Calculated properties

- amorphous InGaZnO4, Zn atom (bonded to 4 O; to 5 O without the defect; 3.78 Å from the defect) at an O vacancy holding two H (charge +2; as one H on metal and a hydroxyl; the missing O was bonded to 2 In, 1 Ga and 1 Zn; nearest metals In at 2.0 Å, Zn at 2.1 Å, Ga at 2.3 Å, In at 2.8 Å and Zn at 3.2 Å): DFT (r2SCAN) (remark: not checked against measurements; a learned potential made the glass; without the cell's charged background, about 0.2 eV higher per unit of positive charge; with the core hole its sign may differ) initial-state Zn 1s core-level binding energy shift relative to the Zn average in the defect-free film -0.02 eV, Zn 1s BE shift (initial state only, same atom, defective minus pristine) 0.42 eV